{"formula": "As_Ga in free-standing monolayer GaS", "xc": "rev-vdW-DF2", "remark": "a lower bound, as the guest's own compounds aren't counted; not checked against measurements", "uncharged-defect formation energy (Ga-rich, μ_As from solid As) [eV]": 2.49, "uncharged-defect formation energy (S-rich, μ_As from solid As) [eV]": 1.21}
{"formula": "CH group replacing one Se atom in a suspended 1T-HfSe2 monolayer", "xc": "rev-vdW-DF2", "remark": "depends on the cell's size; a lower bound, as the guest's own compounds aren't counted; not checked against measurements", "neutral-defect formation energy (hafnium-rich, C from graphite, H from gaseous H2) [eV]": 0.58, "neutral-defect formation energy (selenium-rich, C from graphite, H from gaseous H2) [eV]": 2.49}
{"formula": "substrate-free 1L h-BN with one adsorbed Fe atom", "xc": "rev-vdW-DF2", "remark": "not checked against measurements", "formation energy of the neutral defect relative to bulk bcc Fe [eV]": 4.73}
{"formula": "one F adatom on unsupported puckered single-layer GeSe", "xc": "r2SCAN+rVV10", "remark": "not checked against measurements", "E_form (neutral, from F2 gas) [eV]": -2.55}
{"formula": "an adatom of K on free-standing monolayer 1T-SnSe2", "xc": "rev-vdW-DF2", "remark": "depends on the cell's size; not checked against measurements", "formation energy of the neutral defect relative to bulk bcc K [eV]": -2.07}
{"formula": "H-adatom-decorated Y_Mo in isolated 1L 2H-MoS2", "xc": "r2SCAN+rVV10", "remark": "the same atoms are lower as another defect; not checked against measurements", "formation energy when neutral (from hcp Y, H2 gas and bcc Mo) [eV]": 1.00}
{"formula": "(Co_MoV_Se) pair in suspended monolayer 2H-MoSe2", "xc": "HSE06 hybrid DFT", "remark": "a hybrid suits the metal reservoir poorly; a lower bound, as the guest's own compounds aren't counted; not checked against measurements", "uncharged-defect formation energy (Mo-rich, μ_Co from bulk hcp Co) [eV]": 3.76, "uncharged-defect formation energy (Se-rich, μ_Co from bulk hcp Co) [eV]": 2.60}
{"formula": "vanadium incorporated in place of tin in a single 1T-SnS2 layer in vacuum", "xc": "r2SCAN+rVV10", "remark": "not checked against measurements", "E_form (neutral, ref. bcc V and α-Sn) [eV]": -0.75}